r2SCAN + Boltzmann transport run on face-centered cubic Cu(111) with one adsorbed H atom in each surface cell, surface area per cell: 89 Å² (remark: this method missed its lab check) finished: drift-momentum loss fraction 1 − p on electron scattering (specular = 0) = 0.374, resistivity size-effect coefficient per surface, Δρ × t, thick-film limit = 4.36 μΩ cm nm, diffuse scattering cross section per defect = 15.5 Å², rise in ρd above the clean-surface value, normalised to one defect per nm² = 1.81 μΩ cm nm
PBEsol + Boltzmann transport run on Al-terminated D513 Ni2Al3(0001) with a flat, clean surface, cut with its top layer 1.00 Å above the next (Ni) layer, primitive surface cell (remark: the same calculation in r2SCAN missed its lab check on pure metals) finished: drift-momentum loss fraction 1 − p on electron scattering (specular = 0) = 0.075, resistivity size-effect coefficient per surface, Δρ × t, thick-film limit = 1.36 μΩ cm nm, 1 - p, unrelaxed (0 for a specular surface) = 0.077, resistivity increase due to surface scattering times film thickness, per surface, for thick films with specularity set to zero = 18.03 μΩ cm nm
r2SCAN + Boltzmann transport run on Pd/Si-terminated Fe2P-type Pd2Si(0001) with 12.4 O atoms per nm², deposited at random and annealed, mean of 2 samples, cut with its top layer 1.75 Å above the next (Pd/Si) layer, termination variant 1, 145 Å² surface cell (remark: this method missed its lab check on pure metals; some of the deposited atoms didn't stay) finished: drift-momentum loss fraction 1 − p on electron scattering (specular = 0) = 0.529, resistivity size-effect coefficient per surface, Δρ × t, thick-film limit = 26.40 μΩ cm nm
PBEsol+SOC + Boltzmann transport run on fcc Ir(111) roughened by a compact island of about half a monolayer of its own atoms, surface area per cell: 102 Å² (remark: the same calculation in r2SCAN missed its lab check) finished: drift-momentum loss fraction 1 − p on electron scattering (specular = 0) = 0.806, resistivity size-effect coefficient per surface, Δρ × t, thick-film limit = 5.02 μΩ cm nm
PBEsol + Boltzmann transport run on Si-terminated MnP-type NiSi(001) roughened by a half-monolayer strip of its own atoms between two straight steps, cut with its top layer 0.59 Å above the next (Ni) layer, steps about 15.3 Å apart, 103 Å² surface cell (remark: the same calculation in r2SCAN missed its lab check on pure metals; the bare face reconstructs in a wider cell) finished: drift-momentum loss fraction 1 − p on electron scattering (specular = 0) = 0.409, (ρ_film − ρ_0)·t/2 for a thick film with two identical surfaces, averaged over current directions = 7.10 μΩ cm nm, thick-film resistivity increase times thickness per surface for current along [010], parallel to the steps = 7.73 μΩ cm nm, Δρ·d per surface (thick-film limit, current along [100], across the steps) = 6.49 μΩ cm nm
PBEsol + Boltzmann transport run on Si/Ti-terminated FeB-type TiSi(001) with a flat, clean surface, cut with its top layer 1.13 Å above the next (Si/Ti) layer, primitive surface cell (remark: the same calculation in r2SCAN missed its lab check on pure metals) finished: drift-momentum loss fraction 1 − p on electron scattering (specular = 0) = 0.246, (ρ_film − ρ_0)·t/2 for a thick film with two identical surfaces, averaged over current directions = 12.62 μΩ cm nm, thickness-normalized surface resistivity contribution, Δρ·t per surface, thick film, [010] current direction = 13.90 μΩ cm nm, thickness-normalized surface resistivity contribution, Δρ·t per surface, thick film, [100] current direction = 11.38 μΩ cm nm, 1 - p, unrelaxed (0 for a specular surface) = 0.228, resistivity increase due to surface scattering times film thickness, per surface, for thick films with specularity set to zero = 51.36 μΩ cm nm
PBEsol + Boltzmann transport run on hcp Ru(11-20) capped with a thin melt-quenched SiOCH layer, layer atom density 58 per nm², sample mean (N = 2), simulation cell area 80 Å² (remark: the same calculation in r2SCAN missed its lab check; a learned potential made the layer; some of the deposited atoms didn't stay) finished: drift-momentum loss fraction 1 − p on electron scattering (specular = 0) = 0.797, (ρ_film − ρ_0)·t/2 for a thick film with two identical surfaces, averaged over current directions = 6.16 μΩ cm nm, thickness-normalized surface resistivity contribution, Δρ·t per surface, thick film, [0001] current direction = 3.53 μΩ cm nm, thickness-normalized surface resistivity contribution, Δρ·t per surface, thick film, [1-100] current direction = 8.80 μΩ cm nm
r2SCAN + Boltzmann transport run on Os2Al3-type Ru2Al3(110) with one adsorbed Cl atom per cell, 155 Å² surface cell (remark: this method missed its lab check on pure metals) finished: drift-momentum loss fraction 1 − p on electron scattering (specular = 0) = 0.527, (ρ_film − ρ_0)·t/2 for a thick film with two identical surfaces, averaged over current directions = 26.87 μΩ cm nm, thickness-normalized surface resistivity contribution, Δρ·t per surface, thick film, [1-10] current direction = 18.50 μΩ cm nm, thickness-normalized surface resistivity contribution, Δρ·t per surface, thick film, [001] current direction = 35.22 μΩ cm nm, diffuse scattering cross section per defect = 16.9 Å², rise in ρd above the clean-surface value, normalised to one defect per nm² = 8.62 μΩ cm nm